tetragonal Al2O2Se in #139
functional: SevenNet-0 (machine-learned potential)
heat of formation: -1.93 eV atom⁻¹

cubic barium tantalum oxide (BaTaO3) in #221, -1.5% (111) biaxial strain
functional: GGA-PBE
unit cell dimension a: 4.100 Å
theoretical density: 8.831 g/cm³
mean nearest-neighbor separation: 2.214 Å
d_min(Ba–first shell): 2.870 Å
first-shell Ba bond distance (max.): 2.928 Å
relative change in the (111) interplanar spacing: 1.512 %